Simulation summary

At the r2SCAN level, GeLaMg2N (Cmcm, no. 63) shows an enthalpy of formation of -0.82 eV atom⁻¹.
At the r2SCAN level, Ga9Ru5Sm2 (I4/mmm, no. 139) shows an average Bader volume per Sm atom of 17.3 Å³, an average Bader volume per Ru atom of 18.5 Å³ and an average Bader volume per Ga atom of 14.3 Å³.
According to HSE06, MnMoO6Sr2 (C2/c, no. 15) has a theoretical direct band gap of 1.93 eV.
According to HSE06, Cs2CuF6K double perovskite has a theoretical direct band gap of 4.32 eV.
According to r2SCAN, AsC2SiV4 (P-6m2, no. 187) has an ε_2 at 0.5 eV excluding the intraband (Drude) term of 36, an ε_2 at 0.75 eV excluding the intraband (Drude) term of 32, an ε_2 at 1 eV excluding the intraband (Drude) term of 40, an ε_2 at 1.25 eV excluding the intraband (Drude) term of 40, an ε_2 at 1.5 eV excluding the intraband (Drude) term of 34 and an ε_2 at 2 eV excluding the intraband (Drude) term of 20.
At the r2SCAN level, Sr2MgZn3 (Fmmm) shows an ε_2 at 0.5 eV excluding the intraband (Drude) term of 48, an ε_2 at 0.75 eV excluding the intraband (Drude) term of 21, an ε_2 at 1 eV excluding the intraband (Drude) term of 21, an ε_2 at 1.25 eV excluding the intraband (Drude) term of 17, an ε_2 at 1.5 eV excluding the intraband (Drude) term of 10 and an ε_2 at 2 eV excluding the intraband (Drude) term of 5.5.
At the r2SCAN level, Ag2Y3Zn4 (C2/m, no. 12) shows an ε_2 at 3 eV excluding the intraband (Drude) term of 4.8 and an ε_2 at 5 eV excluding the intraband (Drude) term of 7.1.
According to r2SCAN, SrRu2Sb2 (I4/mmm) has a stiffness matrix element C11 of 174 GPa, a stiffness matrix element C12 of 69.1 GPa, a stiffness matrix element C13 of 53.5 GPa, a stiffness matrix element C33 of 108 GPa, a stiffness matrix element C44 of 41.0 GPa and a stiffness matrix element C66 of 68.9 GPa.
According to r2SCAN, La4Mg3Rh2 (P2/m) has a L* of 79, a colour parameter a* of 0.00, a CIELAB yellow-blue coordinate b* of 6 and a C*_ab of 6.
At the r2SCAN level, CoSn6Y2 (Cmmm, no. 65) shows a spectral position of the reflectivity minimum of 430 nm and a reflectance at the dip of 50 %.
At the r2SCAN level, InO6Tl3 (R-3, no. 148) shows an enthalpy of formation of -1.03 eV atom⁻¹.
According to r2SCAN, MnRhPt2 (Cmmm) has an enthalpy of formation of -0.44 eV atom⁻¹.
According to r2SCAN, Mn5Co24 (I-43m) has a D(E_F) of 0.78 per eV per atom.
At the r2SCAN+U level, CoCmO3 (R-3c, no. 167) shows an average Bader volume per Co atom of 7.0 Å³, a ⟨V_Bader⟩(Cm) of 15.7 Å³ and an average Bader volume per O atom of 10.4 Å³.
At the r2SCAN level, CaSiZn (Pnma, no. 62) shows an average Bader volume per Ca atom of 13.7 Å³, an average Bader volume per Zn atom of 17.9 Å³ and an average Bader volume per Si atom of 27.5 Å³.
According to r2SCAN+rVV10, HgI4U (C2/c, no. 15) has a volume per atom of 42.1 Å³/atom.